First-principles data

a vacuum-separated HfO2 (101) slab containing 6 cation planes and constructed from the tetragonal structure (space group P42/nmc) (indexed on a 3.6 × 3.6 × 5.2 Å cell, 1×2 cell, bare, doped with 1 Si for Hf per 89 Å² cell, dopants in the second cation layer) was studied in r²SCAN+rVV10 (remark: not checked against measurements), where its mean change on doping in the bond vectors of cation layer 1, counted from the face near the dopants equals 0.34 Å, its mean change on doping in the bond vectors of cation layer 2, counted from the face near the dopants equals 0.25 Å, its mean change on doping in the bond vectors of cation layer 3, counted from the face near the dopants equals 0.14 Å, its mean change on doping in the bond vectors of cation layer 4, counted from the face near the dopants equals 0.06 Å, its mean change on doping in the bond vectors of cation layer 5, counted from the face near the dopants equals 0.03 Å and its mean change on doping in the bond vectors of cation layer 6, counted from the face near the dopants equals 0.03 Å.